Q: What does r2SCAN give for orthorhombic Sc$_{2}$Ir$_{2}$B in Pmc2$_{1}$, No. 26?
A: The mean atomic volume is 14.7 Å³ per atom.

Q: What does r2SCAN give for cubic CoRhIn$_{2}$ in Fm$\bar{3}$m, No. 225?
A: The elastic shear modulus is 58 GPa and the E is 153 GPa.

Task: estimate the r2SCAN result for SrTa3Au in P4/nmm.
Answer: formation energy from the elements -0.01 eV atom⁻¹

Q: What does r2SCAN+U give for orthorhombic Li$_{3}$Mn(CO$_{3}$)$_{3}$ in Ama2, No. 40?
A: The bulk modulus B$_{0}$ is 51 GPa.

Task: estimate the r2SCAN result for a cubic Ni$_{2}$FeSn(331) slab in Fm$\bar{3}$m, No. 225.
Answer: surface energy σ 1.55 J m-2

Q: What does r2SCAN+U give for monoclinic NiFeHfO$_{5}$ in P2$_{1}$/c, No. 14?
A: The formation energy from the elements is -2.23 eV atom⁻¹.

Q: What does PBEsol+DMFT at 600 K with a fixed double counting give for hexagonal Cr$_{8}$Ga$_{4}$CN$_{3}$ in P6$_{3}$/mmc, No. 194 (double counting: fixed, bands: pbesol, kelvin: 600)?
A: The share of the density of states projected onto magnetic ions at the poorer gap edge in dynamical mean-field theory (0 if there is no gap or a wide band sets it) is 0.00 %.

Q: What does r2SCAN give for orthorhombic beryllium silicon nitride in Pmc2$_{1}$, No. 26?
A: The bulk modulus B$_{0}$ is 242 GPa.